Calculated properties

VB3 (010) surface [C2/m], VB3-terminated, with VB3 beneath by r²SCAN → directionally averaged tensile surface stress 0.7 N/m
La4N2Se3 [C2/c], selenium interstitial, at the defect's most favorable μ limit by r2SCAN+rVV10 with HSE06 band edges → formation energy ΔE_f with the Fermi level at the center of the bandgap 3.33 eV
CaV2O4 (001) surface [C222_1], O-terminated, with V beneath, from the bulk band edges by HSE → IP 5.2 eV
In2Si2O7 [C2/m], (001) surface, ending in half a plane of In over 2 O by r²SCAN → surface relaxation Δz of the outer In atoms (relative to the slab center, outward positive) -1.24 Å
alpha-aluminum(III) oxide, carbon–hafnium complex (C_Al–Hf_Al) by PBE0 (remark: C_Al–Hf_Al(-2) has rearranged away from the named sites; the host may rearrange around C_Al(-3)) → complex binding energy ((C_Al-Hf_Al)′′ from C_Al′′′ + Hf_Al^•, > 0 is attractive) 2.42 eV
Ni0.492Cu0.508 [Fm-3m], chemically disordered alloy by r²SCAN → volume per atom 11 Å³ per atom
LiDySn (10-10) surface [P6_3mc], terminated by 2 Dy, with Li2Sn2 beneath by r²SCAN → directionally averaged tensile surface stress -0.3 N/m
Cu2HgSiTe3Se (010) surface [Cm], CuTe-terminated, with HgSiTeSe beneath, from the bulk band edges by HSE → IP 5.5 eV
half-Heusler ScPtSb [F-43m], self-trapped hole (STH) by r²SCAN (remark: no self-trapped carrier was found) → trapping energy 0.00 eV
Na2Ga2GeO6 [C2/m], antisite sodium on the gallium sublattice, at the defect's most favorable μ limit by r2SCAN with HSE06 band edges (remark: further charges may be stable) → formation energy at the VBM for charge state -1 5.09 eV, formation energy at the VBM for charge state -2 7.47 eV
Ba4TiP4 (110) surface [P-43n], terminated by Ba (out of BaP), with P, Ba, Ba2TiP2, P, Ba, P, BaP, TiP, Ba, BaP and BaP beneath, from the bulk band edges by r2SCAN+rVV10 → electron affinity 1.3 eV
La3Ga4Al2 (001) surface [C2/m], Ga-terminated, with La beneath by r²SCAN → surface relaxation Δz of the outer Ga atoms (relative to the slab center, outward positive) -0.27 Å
BaZnPF (101) surface [P4/nmm], P-terminated, with ZnF beneath, from the bulk band edges by HSE → electron affinity 3.3 eV
Si0.933W0.067C [F-43m], chemically disordered alloy by HSE → calculated band gap E_g 0.8 eV
Ca5Ge3O11 [P-1], calcium interstitial, at the defect's most favorable μ limit by r2SCAN with HSE06 band edges (remark: further charges may be stable) → formation energy ΔE_f with the Fermi level at the center of the bandgap 2.74 eV
La6MoO12 [R-3], oxygen interstitial by r2SCAN with HSE06 band edges → charge-state transition level (2+/0) referenced to the VBM 0.98 eV, charge-state transition level (2+/0) under the CBM 2.74 eV, charge-state transition level (0/2-) referenced to the VBM 1.81 eV, charge-state transition level (0/2-) under the CBM 1.91 eV